DFT results

β-ZrF4(-111), reaction Zr* + 4 F* + SiI4(g) → Zr vacancy + ZrF3I(g) + SiFI3(g) at a top Zr atom (originally bonded to 6 F), 1.80 nm² cell by RPBE//r²SCAN+rVV10 (remark: r2SCAN+rVV10 missed its lab check on which materials etch) -> overall reaction energy per atom removed 0.40 eV
bulk InF3 crystal (space group R-3c), etch reaction InF3(s) + HI(g) → InF2I(g) + HF(g) by ωB97M-V//r²SCAN+rVV10 (remark: only r2SCAN+rVV10 has a lab check's verdict) -> overall reaction energy per atom removed 2.45 eV
(100) surface of HfF4, reaction Hf* + 4 F* + SiBr4(g) → Hf vacancy + HfF3Br(g) + SiFBr3(g) at a top Hf atom (originally bonded to 6 F), in-plane supercell area: 1.52 nm2 by ωB97M-V//r²SCAN+rVV10 (remark: r2SCAN+rVV10 missed its lab check on which materials etch) -> overall reaction energy per atom removed 3.33 eV
α-AlF3(01-12) at its fivefold site, reaction Al* + 3 F* + HBr(g) → Al vacancy + AlF2Br(g) + HF(g) at a top Al atom (originally bonded to 5 F), 1.92 nm² cell by RPBE//r²SCAN+rVV10 (remark: r2SCAN+rVV10 missed its lab check on which materials etch) -> overall reaction energy per atom removed 3.43 eV
fluorinated (-111)-oriented slab of monoclinic HfO2 with 18.3 × 10¹⁴ fluorine atoms per cm², reaction Hf* + 4 F* + 2 Zn(C2H5)2(g) → Hf vacancy + HfF2(C2H5)2(g) + 2 ZnF(C2H5)(g) at a top Hf atom (originally bonded to already come out onto the surface, 6.3 Å from its site, and has 6 F), rebuilt surface structure, A_cell = 1.31 nm² by RPBE//r²SCAN+rVV10 (remark: r2SCAN+rVV10 missed its lab check on which materials etch; the surface has many rebuilt forms, and lower ones may exist; the surface is metastable, as it has a lower form) -> overall reaction energy per atom removed 3.30 eV
(10-10) surface of LaCl3, reaction La* + 3 Cl* + 2 iPrOH(g) → La vacancy + LaCl(OiPr)2(g) + 2 HCl(g) at a top La atom (originally bonded to 8 Cl), in-plane supercell area: 1.96 nm2 by r²SCAN+rVV10 (remark: this method missed its lab check on which materials etch) -> overall reaction energy per atom removed 5.95 eV
chlorinated m-HfO2(-111) with 9.2 Cl/nm², reaction Hf* + 4 Cl* + Htfac(g) → Hf vacancy + HfCl3(tfac)(g) + HCl(g) (tfac = trifluoroacetylacetonate) at a top Hf atom (originally bonded to 4 O and 3 Cl), in-plane supercell area: 1.31 nm2 by RPBE//r²SCAN+rVV10 (remark: r2SCAN+rVV10 missed its lab check on which materials etch; includes the strain of a crowded layer; may include a rearrangement of the surface) -> overall reaction energy per atom removed -2.39 eV
a-Al2O3 surface, F surface density 7.2 nm⁻², reaction Al* + 3 F* + 2 SiBr4(g) → Al vacancy + AlFBr2(g) + 2 SiFBr3(g) at a top Al atom (originally bonded to 2 O and 2 F), in-plane supercell area: 1.11 nm2 by rev-vdW-DF2//r²SCAN+rVV10 (remark: r2SCAN+rVV10 missed its lab check on which materials etch; one patch of a glass that a learned potential made; the surface is metastable, as it has a lower form) -> overall reaction energy per atom removed 2.29 eV
(110) surface of ZnF2, reaction Zn* + 2 F* + Hacac(g) → Zn vacancy + ZnF(acac)(g) + HF(g) at a top Zn atom (originally bonded to 5 F), in-plane supercell area: 1.65 nm2 by ωB97M-V//r²SCAN+rVV10 (remark: r2SCAN+rVV10 missed its lab check on which materials etch) -> overall reaction energy per atom removed 3.27 eV
adsorbate-free In2O3(111) (bixbyite), reaction In* + 3 Hhfac(g) → In vacancy holding 3 H + In(hfac)3(g) at a top In atom (originally bonded to 5 O), in-plane supercell area: 1.78 nm2 by ωB97M-V//r²SCAN+rVV10 (remark: r2SCAN+rVV10 missed its lab check on which materials etch) -> overall reaction energy per atom removed -1.45 eV
(10-14) surface of MgCl2, reaction Mg* + 2 Cl* + 2 NH3(g) → Mg vacancy + Mg(NH2)2(g) + 2 HCl(g) at a top Mg atom (originally bonded to 5 Cl), in-plane supercell area: 1.56 nm2 by rev-vdW-DF2//r²SCAN+rVV10 (remark: r2SCAN+rVV10 missed its lab check on which materials etch) -> overall reaction energy per atom removed 5.96 eV
(100) surface of HfF4, reaction Hf* + 4 F* + 3 SiCl4(g) → Hf vacancy + HfFCl3(g) + 3 SiFCl3(g) at a top Hf atom (originally bonded to 6 F), in-plane supercell area: 1.52 nm2 by HSE06-D3(BJ)//r²SCAN+rVV10 (remark: r2SCAN+rVV10 missed its lab check on which materials etch) -> overall reaction energy per atom removed 2.30 eV